DFT results

crystal & symmetry & functional & ΔH$_f$ [eV atom⁻¹] \\
\hline
hexagonal Ni$_6$BiSb$_5$ & P-62m & r²SCAN & -0.2 \\